Computed values

According to TASK, V_As near the interface of coherently strained In0.5Al0.5As on In0.5Ga0.5As(001) (0.7 Å into the In0.5Ga0.5As from interface 1, at a site bonded to 1 Al + 1 Ga + 2 In) (remark: one site in one model; the same calculation in HSE06 missed its lab check) has an E(+1/-1) − E_V, with E_V of In0.5Ga0.5As of 0.69 eV.
According to r²SCAN+rVV10, an unsupported GaN(100) film (NaCl structure, Fm-3m, 8 cation layers) (2×2 slab model with a 36 Å² cross section, 2 H2O added to each of its two faces) (remark: not checked against measurements; it may have no barrier to the lower form; only metastable) has an avg. bond length of surface N (CN = 4) of 1.99 Å, an average Bader charge on surface N atoms bonded to 4 cations of -1.59 e, an average metal–NH2 bond length of surface μ_2-NH2 of 1.97 Å, an average Bader charge on surface NH2 groups coordinated to 2 metal atoms of -0.57 e, an avg. bond length of surface O (CN = 4) of 2.04 Å and an average Bader charge on surface O atoms bonded to 4 cations of -1.33 e.
At the r²SCAN+rVV10//rev-vdW-DF2 level, the reaction MoO2Br2* → MoO2Br* + Br* on Si-terminated Mo3Si(110) precovered with 7.4 CH3 per nm² (1.35 nm² cell) (remark: the same calculation in rev-vdW-DF2 missed its lab check on clean surfaces' barriers; the surface itself rearranges; the layer rearranges into a higher form than its reference, and a lower one may exist; the layer has a lower arrangement that the search missed) shows a reaction barrier measured from the adsorbed reactant of 0.82 eV.
According to harmonic transition-state theory on RPBE//rev-vdW-DF2, the reaction Ir(EtCp)(chd)* → Ir(EtCp)* + chd* on Ir(211) precovered with 7.7 NH per nm² (1.82 nm² cell, chd: 1,3-cyclohexadiene) (remark: an adsorbate's ring lies on the surface, and has nearly left its metal; the barrier may be too high, as the path starts above the reactants' lowest state; may be too fast, as any rise to the separated fragments isn't counted; the reactant is unbound in this method, so this means little) has a log10(k_f/s⁻¹) at 200 °C of 2.6, a log10(k_f/s⁻¹) at 300 °C of 4.5 and a log10(k_f/s⁻¹) at 400 °C of 5.7.